When Hf impurity in ZrN (zirconium nitride) [No. 225] (rich limits set by the pure elements or spontaneous vacancies, ignoring other compounds) is calculated with RPBE on r²SCAN geometries (remark: the same calculation in r2SCAN missed its lab check), the equilibrium Ea for Zr-vacancy-assisted diffusion from the ground-state site, Zr-rich is 6.16 eV and the equilibrium activation energy Q for diffusion via Zr vacancies in the N-rich limit, measured from its lowest-energy site is 4.19 eV.